With r²SCAN, we obtain for the mercury zinc telluride HgZn3Te4 [I-42m] an electronic contribution to the dielectric constant from r2SCAN of 8.87.
With AMSET without the carriers' screening of phonons (r²SCAN's bands fitted to HSE06's, with spin-orbit coupling), we obtain for the copper cadmium gallium sulfide CuCdGaS3 [Cm] an AMSET-calculated electron mobility μe at 900 K of 68 cm²/(V s), a maximum n-type power factor at 900 K (AMSET) of 5.8 μW/(cm K²), an n-type Seebeck coefficient S (10¹⁹ cm⁻³, 900 K, AMSET) of -232 μV/K, a peak n-type ZT at 900 K with an assumed lattice thermal conductivity of 0.40, a μe (AMSET, 900 K, second-best axis) of 67 cm²/(V s) and a polar optical phonon scattering rate of electrons in the pure crystal at 900 K of 109.5 per ps.
Calculations on vacancy-ordered double perovskite Cs2TcCl6 [Fm-3m] with r²SCAN+rVV10 yield a D_calc of 3.65 g/cm³, a signed distance to the hull of all other phases (positive above) of -177 meV/atom and an atomization energy per atom of 3.58 eV per atom.
Calculations on TiCo4Al3 intermetallic [R-3m] with r²SCAN yield a K0 of 174 GPa.
With r²SCAN, we obtain for the erbium zirconium manganese silicide ErZrMn4Si4 [P4/mmm] a D_calc of 6.57 g/cm³, a signed distance to the hull of all other phases (positive above) of 5 meV/atom and a density of states at the Fermi energy of 0.33 per eV per atom.
Calculations on a (0001) slab of tin sulfide SnS2 [R-3m] with r²SCAN+rVV10 yield a γ_surf of 0.14 J m⁻².
With r²SCAN+rVV10, we obtain for the barium bismuth indium selenide Ba2BiInSe5 [Cmc2_1] a magnetization M of 0.00 Bohr magnetons per atom.
Calculations on the copper vanadium oxide CuV2O6 [P-1] (gap: own, wavelength: 193, period: 100, width: 30, height: 150) with Meep, on r²SCAN+U yield an extinction ratio of the wire grid at 193 nm of 23.8 dB and a TM transmittance of the wire-grid polarizer at 193 nm of 28 %.
With r²SCAN+rVV10, we obtain for the lanthanum bismuth telluride La4Bi2Te [I-42d] a formation energy per atom of -1.26 eV per atom.
Calculations on SmNbB4 [P6/mmm] with phonons alone in PBEsol, at 300 K yield an electron mean free path at 300 K of 28.1 nm.
Calculations on TbTiO3F [C2/m] with r²SCAN (remark: 4f levels left out) yield a calculated E_gap of 3.96 eV.
With ensemble Monte Carlo (on r²SCAN's valleys corrected by HSE06), we obtain for the barium yttrium copper selenide BaYCuSe3 [Cmcm] an electron v_avg from x = 0 to 50 nm under an applied field of 20 kV/cm of 0.16 10⁷ cm/s and an electron drift velocity under an applied field of 20 kV/cm of 0.172 10⁷ cm/s.
Calculations on Zn2TeS [Cm] with derived from AMSET without the carriers' screening of phonons (r²SCAN's bands fitted to HSE06's, with spin-orbit coupling), and from the phonons' Boltzmann equation (r²SCAN) yield a ZT_max (p-type, T = 600 K, κph scaled from 300 K) of 0.128.
Calculations on Rh7Pt2 [C2/m] with r²SCAN, for the best-conducting or the mean polarisation yield a lowest plasmon resonance energy (max-conductivity or avg. polarization) of 8.57 eV.
Calculations on CuBC4N4 [P-43m] with DD-RSH-CAM with spin-orbit coupling yield a calculated E_gap of 7.34 eV.
With r²SCAN, we obtain for a (100) slab of MnFe5Co6 intermetallic [Immm] a work function Φ of 4.90 eV.
Calculations on the bismuth nickel oxide Bi2NiO6 [P4_2/mnm] with Boltzmann equation in r²SCAN yield a proportion of κL due to wave-like phonon tunnelling at 300 K (Boltzmann equation, r2SCAN) of 3.00 % and a ⟨Γ/ω⟩ (phonon BTE, r2SCAN, 300 K) of 1.60 %.
Calculations on the magnesium platinum antimonide Mg3Pt12Sb [P4/mmm] with r²SCAN yield a K0 of 208 GPa.
Calculations on Cu2MgSiS4 [Pmn2_1] with a fit to the RPA's screening (on r²SCAN's bands) yield a range-separation parameter of the model dielectric function of 1.28 Å⁻¹.
Calculations on MnP-type MoAs with r²SCAN, Reuss's bound at 300 K yield a BR (300 K, r2SCAN) of 167.1 GPa.
Calculations on AsTeSe4 [C2/m] with Eliashberg theory (on r²SCAN's linear response, with PBEsol's spin-orbit correction) yield a r2SCAN pairing gap variation over the Fermi surface, with spin-orbit correction if any of 72 %, an intrinsic London penetration depth from r²SCAN, with any correction for spin-orbit coupling of 84 nm, a r2SCAN superconducting coherence length in the clean limit, including any spin-orbit correction of 284 nm, a r2SCAN λ⟨ω²⟩ with spin-orbit correction where applied of 81 meV² and an ω_log (r2SCAN, with any SOC correction) of 9.3 meV.
With Boltzmann equation in the hybrid HSE06, we obtain for the lanthanum zirconium oxide La2ZrO5 [Pnma] a fractional contribution of the wave-like channel to κph at T = 300 K (BTE, HSE06 force constants) of 16.89 %, a κph anisotropy ratio (max/min, 300 K, HSE06-BTE) of 1.32, a HSE06 Boltzmann-transport lattice thermal conductivity κl along the poorest-conducting direction at 300 K of 3.09 W/m-K, a HSE06 mean relative line width of the phonon modes at 300 K from the Peierls-Boltzmann equation of 3.01 % and a Tr(κph)/3 at 300 K at the HSE06 level of 3.46 W/m-K.
Calculations on Cu2SnTeSe2 [Cmc2_1] with HSE06 yield a calculated minimum direct energy gap of 0.49 eV.
Calculations on the rubidium barium oxide Rb2BaO2 [P2_1/c] with HSE06 yield a calculated E_gap of 2.78 eV.
Calculations on a (021) slab of zirconium tin oxide Zr3SnO8 [P2] with r²SCAN yield a γ_surf of 1.52 J m⁻².
Calculations on TaMoSe2S2 [P-6m2] with optB86b-vdW yield a magnetization M of 0.00 Bohr magnetons per atom.
Calculations on Ba4Ag4Si2Te9 [Pbam] with HSE06 yield a calculated minimum direct energy gap of 1.39 eV and a calculated band gap with SOC of 0.95 eV.
Calculations on a (114) slab of Ca3Bi4 intermetallic [Cmcm] with r²SCAN yield a γ_surf of 0.43 J m⁻².
Calculations on Bi8Te7 [P-3m1] with symmetry alone (an inversion centre) yield a Fermi-surface-averaged spin splitting in r²SCAN of 0.000 meV.
With r²SCAN, we obtain for Na2GeTeO6 [P-31c] a magnetization M of 0.00 Bohr magnetons per atom.
Calculations on a (0001) slab of CsSc(SO4)2 [P-3m1] with r²SCAN+rVV10 (remark: may be polar) yield a γ_surf of 1.07 J m⁻².
With MPB, on r²SCAN with the gap of HSE06, we obtain for InGa2AlO6 [C2/c] a smallest distance between the centers of two waveguides for 450 nm light of 976 nm.